Computed values

compound, symmetry, system, theory, remark, surface energy [J m-2]
hexagonal AsPtSr, P-6m2, "(11-20)-oriented surface, 6.4 Å thick film", GGA-PBEsol, -, 1.08
TaCoNiSi3, R3m, "(11-20) surface, 9.6 Å film", HSE, doubtful: it includes the strain energy of another functional's geometry, 2.15
orthorhombic AlPt2, Pnma, "(100)-oriented surface, 5.4 Å thick film", HSE, doubtful: it includes the strain energy of another functional's geometry, 1.92
rhombohedral AsInSeZn, R3m, "(11-20)-oriented surface, 4.2 Å thick film", GGA-PBEsol, -, 0.38
monoclinic F6FeY, C2/m, "(100)-oriented surface, 7.9 Å thick film", HISS, doubtful: it includes the strain energy of another functional's geometry, 1.06
hexagonal LiO2Ta, P63/mmc, "(11-20)-oriented surface, 7.2 Å thick film", HSE, doubtful: it includes the strain energy of another functional's geometry, 2.38
triclinic Ag5In2Sn2, P-1, "(010)-oriented surface, 20.3 Å thick film", PET-OMAD-S (machine-learned potential), -, 0.64
tetragonal B2CNiRhY, I-4m2, "(100)-oriented surface, 7.2 Å thick film", HSE, doubtful: it includes the strain energy of another functional's geometry, 2.30
tetragonal Al5In, P4/mmm, "(110)-oriented surface, 6.3 Å thick film", GGA-PBEsol, -, 0.86
TiMnRhGe, F-43m, "(110) surface, 8.4 Å film", GGA-PBEsol, -, 2.18
hexagonal InLaPd, P-62m, "(10-10)-oriented surface, 19.7 Å thick film", optPBE-vdW, doubtful: it includes the strain energy of another functional's geometry, 1.12
NbV5, P-3m1, "(10-10) surface, 14.8 Å film", GGA-PBEsol, -, 2.83